Computed values

## BaSrTiSe4 in P21/m
DFT-PBEsol results
θD from the mean sound velocity: 153.7 K

## CuSnO2 in P63/mmc
DFT-PBEsol results
θD from the mean sound velocity: 348.6 K

## Al6P2As3Sb in P-4m2, no. 115
DFT-PBEsol results
θD from the mean sound velocity: 391.9 K

## CdMg4Se4Te in Imm2, no. 44
DFT-PBEsol results
θD from the mean sound velocity: 211.4 K